First-principles data

1. Pt9ZnIn2 in P4/mmm, Ag substituting for Pt (site 1 of 4), 1 in 18: DFT-r2SCAN density of electronic states g(E) within roughly 0.4 eV on either side of the Fermi level 0.662 states/eV per atom